r2SCAN run on Y2Hf3Ge4 (space group P41212) finished: net spin moment (with spin-orbit coupling) = 0.39 μB per formula unit
r2SCAN run on ordered MnCoGe0.25Si0.75 (space group Pm, no. 6) finished: formation energy = -0.40 eV per atom
HSE06 run on ULa6S12 (space group R-3, no. 148) finished: computed least direct gap = 2.08 eV, computed band gap with spin-orbit coupling = 1.78 eV, computed least direct gap with spin-orbit coupling = 1.83 eV
r2SCAN run on Rh3ZrGe2 (space group P6_3/mmc, no. 194) finished: bulk modulus = 202 GPa
r2SCAN run on Zn3Au9Ca2 (space group C222, no. 21) finished: electrons per atom (filled shells, Au 5d) = 9.8, band centre from the Fermi level (filled shells, Au 5d) = -4.66 eV, electrons per atom (filled shells, Zn 3d) = 10, band centre from the Fermi level (filled shells, Zn 3d) = -7.60 eV
r2SCAN+rVV10 shifted to the HSE06 gap run on MgK3Rb3Br8 (space group R-3m, no. 166) finished: refractive index at long wavelengths = 1.60, electronic permittivity = 2.56, refractive index at 589 nm = 1.62, birefringence at long wavelengths = 0.004, birefringence at 589 nm = 0.004, Abbe number = 38
r2SCAN run on InAuZrHf (space group P4mm, no. 99) finished: electrons per atom (filled shells, Hf 5d) = 3.1, band centre from the Fermi level (filled shells, Hf 5d) = -2.19 eV, electrons per atom (filled shells, Zr 4d) = 3.1, band centre from the Fermi level (filled shells, Zr 4d) = -1.81 eV, electrons per atom (filled shells, Au 5d) = 9.5, band centre from the Fermi level (filled shells, Au 5d) = -5.32 eV
r2SCAN run on Sr2EuNbO6 (space group P21/c) finished: mean Bader basin volume (Sr) = 16.7 Å³, mean Bader basin volume (Eu) = 14.7 Å³, mean Bader basin volume (Nb) = 8.9 Å³, mean Bader basin volume (O) = 14.5 Å³